First-principles data

[EV93] MnCu4ZnInGa (P4/mmm), 1 + 1 superlattice: magnetization M = 0.44 Bohr magnetons per atom